DFT results

TaB<sub>2</sub> [P6/mmm], Sn diffusing by the vacancy mechanism, occupying the Ta lattice site, associated with a missing Ta atom; r2SCAN; Bader charge on Sn at the saddle point 0.94 e; Sn magnetic moment at the saddle point 0 μB; relaxation volume at the saddle point 9.8 Å³; minimum Sn-B distance at the transition state 2.30 Å; minimum Sn-Ta distance at the transition state 2.53 Å
ZrSi<sub>2</sub> [Cmcm], Sn at the Si position (Sn<sub>Si</sub>), most stable of the symmetry-inequivalent sites; r2SCAN; partial charge on tin from Bader analysis -0.29 e; local magnetic moment on Sn 0 μB; relaxation volume 9.0 Å³; d<sub>min</sub>(Sn-Si) 2.71 Å; d<sub>min</sub>(Sn-Zr) 2.90 Å
HfC [Fm-3m], Sn interstitial migration; r2SCAN; Bader charge on Sn at the saddle point 0.77 e; Sn magnetic moment at the saddle point 0 μB; relaxation volume at the saddle point 31.1 Å³; minimum Sn-C distance at the transition state 1.98 Å; minimum Sn-Hf distance at the transition state 2.36 Å
tin interstitial in amorphous Si<sub>4</sub>O<sub>5</sub>N<sub>2</sub>, charge state 0, averaged over cells; r2SCAN (remark: a learned potential made the glass); Bader charge of Sn in the initial state of the migration 0.93 e; net spin moment at the initial site of the migration path 0.0 μB; nearest-neighbor distance of Sn in the initial state of migration 2.10 Å; deformation energy of the glass, initial site of the hop 3.69 eV